Simulation summary

According to rev-vdW-DF2, the Ru(CH₃C(CH)CHC(CH₂)CH₃) adspecies on (101̄5)-oriented Ru has a q_ads (Bader) of -0.52 e, a change in work function due to adsorption of one adsorbate per 1.35 nm² of -0.54 eV and a top harmonic vibrational frequency of the adsorbed species of 3043 1/cm.
At the rev-vdW-DF2 level, tmm adsorbed on Mo(111) (tmm: trimethylenemethane) shows a q_ads (Bader) of -0.93 e, a change in work function due to adsorption of one adsorbate per 1.2 nm² of -0.24 eV and a top harmonic vibrational frequency of the adsorbed species of 3037 1/cm.